Computed values

Within hybrid DFT (HSE06), CsLiCd2S3 (Pmm2) is found to have a formation enthalpy of -1.0 eV atom⁻¹.